Computed values

AlCl3, two-dimensional structure
functional: DFT-LDA
electron affinity: 2.67 eV

(11-20) PtSTe surface in P3m1, 3.8 Å film
functional: r2SCAN meta-GGA
electron affinity: 4.07 eV

(100) ordered Hf0.5Ti0.5O2 surface in C2/m, 15.4 Å film
functional: DFT (PBEsol)
electron affinity: 3.91 eV

(100) Ga3PSb2 surface in I-4m2, 4.2 Å film
functional: r²SCAN+D3(BJ)
electron affinity: 4.11 eV

(001) scheelite ThGeO4 surface, 5.7 Å film
functional: r²SCAN+D3(BJ)-ATM
electron affinity: 2.47 eV

(11-20) Ga2InAsSb2 surface in P3m1, 4.3 Å film
functional: revPBE+D3
electron affinity: 3.40 eV

(001) CaC2-type BaO2 surface, 13.7 Å film
functional: r²SCAN+rVV10
electron affinity: 1.94 eV

(11-20) Al4BiAs2Sb surface in R3m, 10.7 Å film
functional: PBE+D3
electron affinity: 4.14 eV

(11-20) MgCdZnO3 surface in P3m1, 5.0 Å film
functional: DFT (PBE)
electron affinity: 4.07 eV

(11-20) LiSbTe2 surface in R-3m, 4.3 Å film
functional: PBE+D3(BJ)
electron affinity: 3.16 eV

ordered In0.5Ga0.5Se0.5Te0.5 in Cm, two-dimensional structure, 2 layers
functional: optB88-vdW
electron affinity: 4.52 eV

rock-salt AgCl in Fm-3m, (001) surface, 8.4 Å film
functional: r2SCAN meta-GGA
electron affinity: 4.12 eV
experiment: AgCl (Fm-3m): electron affinity = 3 eV

BP in P-6m2, two-dimensional structure, 1 layer
functional: DFT-LDA
electron affinity: 4.46 eV

(010) MgSn2O3 surface in P21/m, 4.0 Å film
functional: PBE0@PBE
electron affinity: 1.79 eV

Sb2OS2 in C2/m, sheet, 2 layers
functional: optB88-vdW
electron affinity: 3.83 eV

(100) ordered Sc0.75Ga0.25N surface in I4/mmm, 6.7 Å film
functional: DFT-LDA
electron affinity: 3.33 eV